With HISS, we obtain for the (311) surface of ScRh3 in Pm-3m (5.8 Å film) (remark: doubtful: it includes the strain energy of another functional's geometry) a surface energy of 2.37 J/m2.
Calculations on the MgLaSi₂ (110) surface in I4₁/amd, tetragonal (6.0 Å film) with vdW-DF (remark: doubtful: it includes the strain energy of another functional's geometry) yield a surface energy of 1.01 J/m2.
With HSE06, we obtain for the (100) surface of CsTiSeS2 in P-1 (5.4 Å film) a surface energy of 0.21 J/m2.
Calculations on the delafossite ScCuO₂ (112̄0) surface in R3̄m, rhombohedral (4.8 Å film) with vdW-DF3-opt2 (remark: doubtful: it includes the strain energy of another functional's geometry) yield a surface energy of 1.34 J/m2.
Calculations on the SrAu₃Si₂ (100) surface in C2/m, monoclinic (7.3 Å film) with HSE06 (remark: doubtful: it includes the strain energy of another functional's geometry) yield a surface energy of 0.78 J/m2.
Calculations on the Li₂AgAsS₄ (100) surface in I4̄2m, tetragonal (11.1 Å film) with r2SCAN+rVV10 yield a surface energy of 0.63 J/m2.
With r2SCAN+rVV10+SOC, we obtain for the TlBr (112̄0) surface in P6₃/mmc, hexagonal (11.2 Å film) a surface energy of 0.24 J/m2.
Calculations on the FeCoNi₂ (112̄0) surface in P3̄m1, trigonal (7.4 Å film) with r2SCAN yield a surface energy of 2.48 J/m2.
Calculations on the MoPt₂Ag (110) surface in P4/mmm, tetragonal (3.9 Å film) with HISS+SOC (remark: doubtful: it includes the strain energy of another functional's geometry) yield a surface energy of 2.14 J/m2.
Calculations on the Ca₂CuO₂Cl₂ (100) surface in I4/mmm, tetragonal (5.7 Å film) with MACE-MPA-0 (machine-learned potential) yield a surface energy of 0.89 J/m2.
With r2SCAN, we obtain for the (110) surface of LaAuCuGa2 in P4/nmm (6.5 Å film) a surface energy of 1.20 J/m2.
With GAM, we obtain for the (010) surface of NaBi2NbO6 in P21/c (9.1 Å film) (remark: doubtful: it includes the strain energy of another functional's geometry) a surface energy of 0.35 J/m2.
Calculations on the In₂ZrF₆ (010) surface in C2/m, monoclinic (15.5 Å film) with HSE06 yield a surface energy of 0.11 J/m2.
With PBEsol, we obtain for the MgHf₂O₅ (001) surface in Cmcm, orthorhombic (10.4 Å film) a surface energy of 1.83 J/m2.
Calculations on the Sr₂Pd₂Ga (010) surface in C2/c, monoclinic (11.9 Å film) with MACE-MPA-0 (machine-learned potential) yield a surface energy of 0.68 J/m2.
Calculations on the MgAu₆Zn₅ (001) surface in Immm, orthorhombic (19.7 Å film) with PBEsol yield a surface energy of 1.04 J/m2.